Calculated properties

Compound & Space group & Case & Theory & Remark & Result \\
\hline
wurtzite-derived Mg2PN3 & - & - & the study of doping limits (r2SCAN+rVV10, against HSE06's band edges) & - & depth of the n-type pinning level below the bottom of the conduction band 1.31 eV; p-type dopability limit above the valence band edge -0.09 eV \\
(101)-oriented SmPtSi surface & I4_1md, tetragonal & - & r2SCAN meta-GGA & - & surface energy per unit area 1.48 J/m² \\
HgZnSi2As4 & I-4, tetragonal & - & r2SCAN meta-GGA & - & crystal density 5.69 g/cc; energy relative to the most stable decomposition products 26 meV atom⁻¹; cohesive energy per atom 2.99 eV atom⁻¹ \\
NdCuOTe & P4/nmm, tetragonal & - & r2SCAN+rVV10 & 4f moments left out & net magnetization 0.00 μB/atom \\
PbGeS2 & Pmc2_1, orthorhombic & - & DD-r2SCANH with spin-orbit coupling & - & DD-r2SCANH minimum direct gap minus fundamental gap 0.44 eV \\
HgCdTeSe & R3m, rhombohedral & - & HSE06 with spin-orbit coupling & - & SOC-included electronic gap at the HSE06 level 0.10 eV; signed inversion gap at the HSE06 level (positive if normal, negative if inverted) 0.10 eV \\
Cu3Co3Te2O12 & I2_13, cubic & - & r2SCAN+U & - & crystal density 6.14 g/cc; energy relative to the most stable decomposition products 4 meV atom⁻¹ \\
PtIr7N16 & P1, triclinic & - & r2SCAN meta-GGA & - & bulk modulus B0 356 GPa \\
Ca4BiBr5 & Cmmm, orthorhombic & - & the study of doping limits (r2SCAN+rVV10, against HSE06's band edges) & - & p-type dopability limit above the valence band edge 0.79 eV; depth of the n-type pinning level below the bottom of the conduction band -0.35 eV \\
Dy2FeN3 & Immm, orthorhombic & - & DFT (PBEsol) & - & crystal density 9.60 g/cc; energy relative to the most stable decomposition products -9 meV atom⁻¹ \\
Ga2AlTe3 & C2/m, monoclinic & - & DD-r2SCANH with spin-orbit coupling & - & calculated E_gap 2.23 eV \\
Y4CoGa12 & Im-3m, cubic & Be_i defect & r2SCAN meta-GGA & with the framework broken & binding energy of a single interstitial Be atom -1.01 eV \\